Simulation summary

CuFe2S3 (space group Cc) by DFT-r2SCAN -> formation energy from the elements -0.54 eV atom⁻¹
RbCaFe4P4 (space group P4/mmm) by PBEsol+DMFT at 600 K with a fixed double counting, paramagnetic -> DMFT spectral gap in the paramagnetic state 0.0 eV, mass renormalisation factor within DMFT 1.7, Sommerfeld parameter γ per f.u. in dynamical mean-field theory (DMFT) 29.8 mJ/(mol K²), largest unscreened (instantaneous) local moment along one axis within DMFT 1.84 Bohr magnetons, maximum persistent local magnetic moment along one axis in the paramagnetic state (DMFT) 0.5 Bohr magnetons
RbCoO2 (space group Pna2_1) by r²SCAN+U -> formation energy from the elements -1.39 eV atom⁻¹
PdAu (space group Pm-3m) by DFT-r2SCAN -> calculated band-gap energy 0.00 eV
PbSn2Br6 (space group C2/m) by r²SCAN+rVV10 -> average volume per atom 31.7 Å3/atom
ScVWO7 (space group R3m) by DFT-r2SCAN -> ρ 3.14 g/cm3, signed distance to the hull of all other phases (positive above) 36 meV atom⁻¹, cohesive energy per atom 6.43 eV atom⁻¹
full-Heusler Co2MnSb by the calculation of magnetocrystalline anisotropy (cubic symmetry alone, to second order) -> MAE per unit volume K in r2SCAN with self-consistent spin-orbit coupling 0.00 MJ/m³, magnetocrystalline anisotropy energy (MAE) per magnetic atom from self-consistent r²SCAN calculations 0.000 meV, self-consistent anisotropy field B_a at the r2SCAN level 0.0 T, theoretical limit of the maximum energy product (self-consistent r2SCAN) 0 kJ/m³, hardness parameter κ from self-consistent r2SCAN calculations 0.00
CsK2Au3Sb2 (space group R-3m) by a fit to the RPA's screening (on r²SCAN's bands) -> inverse screening length 1.15 Å⁻¹